Calculated properties

In the lab, In (phase not stated) shows a mean surface energy of 0.674 J/m² (high temperature, printed temperature unit doubtful). When a (110)-oriented surface of bcc indium (t_film = 13.1 Å) is calculated with PET-OMat-S (machine-learned potential), the γ_surf is 0.27 J/m².
We ran PBE+D3(BJ) on a (010)-oriented surface of GeSiO4 (Cmmm) (t_film = 9.2 Å) (remark: doubtful: it includes the strain energy of another functional's geometry) and found that its γ_surf is 1.42 J/m².
When a (001)-oriented surface of Pd-Au-Sn-Bi compound PdAuSn6Bi2 (P2) (t_film = 5.9 Å) is calculated with DFT-LDA (remark: doubtful: it includes the strain energy of another functional's geometry), the γ_surf is 0.53 J/m².
We ran PET-MAD-S 1.6 (machine-learned potential) on a (100)-oriented surface of ZrTiSi2 (zirconium titanium silicide) (Pmn21) (t_film = 5.6 Å) and found that its γ_surf is 1.97 J/m².
As measured, TiO2 (rutile, P42/mnm) has a mean surface energy of 2.2 J/m² (calorimetry). We ran AM05 on a (001)-oriented surface of titanium dioxide (TiO2) (Pnma) (t_film = 18.1 Å) (remark: doubtful: it includes the strain energy of another functional's geometry) and found that its γ_surf is 0.86 J/m².
We ran r2SCAN meta-GGA on the (100) surface of ThRh2Si2 (I4/mmm) (4.1 Å film) and found that its γ_surf is 1.93 J/m².
In experiments on ZnTe (F-43m), the surface energy is 0.56 J/m² ((110) face, fracture energy, fracture experiments). We ran DFT-LDA on a (11-20)-oriented surface of wurtzite zinc telluride (t_film = 6.4 Å) and found that its γ_surf is 0.40 J/m².
When a (10-10)-oriented surface of TiTaN2 (titanium tantalum nitride) (P-3m1) (t_film = 5.1 Å) is calculated with GGA-PBE, the γ_surf is 1.79 J/m².